DFT results

formula & space group & case & method & electronic DOS in a window of about ±0.2 eV centered on the Fermi energy [states/eV per atom] \\
\hline
IrPdSi$_{2}$(010) surface & P2$_{1}$/m & 8.8 Å slab & DFT-r2SCAN & 0.428 \\